Simulation summary

(101)-oriented α-cristobalite SiO2 with a single-silanol surface concentration of 4.9 × 10¹⁴ cm⁻², C atom (in C8H12Ir; bonded to H, 2 C and Ir; one of 4 alike) of the adsorbed product of the step O-H* + Ir(EtCp)(cod) → O-Ir(cod)* + EtCpH (cod = 1,5-cyclooctadiene), at a coverage of 0.61/nm² by PBEsol ΔSCF on r²SCAN+rVV10 geometries (remark: its lab check passed, but had no case like this; the product may have lower forms) => carbon 1s ionisation energy referred to the adsorbate-free surface's vacuum level after calibration against a single measured line 290.04 eV